First-principles data

amorphous In-Ga-O with In:Ga = 2:1, O atom (bonded to 1 In and 2 Ga; 2.56 Å from the defect) at interstitial H (charge -1; as H on metal; nearest metals Ga at 1.7 Å, In at 1.9 Å, In at 2.9 Å, In at 3.2 Å and Ga at 3.6 Å) by HSE06 on r2SCAN geometries (remark: such values missed their lab check; a learned potential made the glass; usually not the lowest form at this charge) => ¹⁷O quadrupole coupling C_Q (eQV_zz/h) 6.44 MHz
a-InGaZnO (In:Ga:Zn = 1:4:1), O atom (bonded to 2 Ga and 1 Zn; 2.50 Å from the defect) at interstitial H (charge -1; as H on metal; nearest metals Ga at 1.6 Å, Zn at 1.8 Å, Ga at 2.8 Å, Ga at 2.9 Å and In at 3.1 Å) by LAK on r2SCAN geometries (remark: such values missed their lab check; a learned potential made the glass; usually not the lowest form at this charge; includes a lasting rearrangement of the glass) => ¹⁷O quadrupole coupling C_Q (eQV_zz/h) 4.63 MHz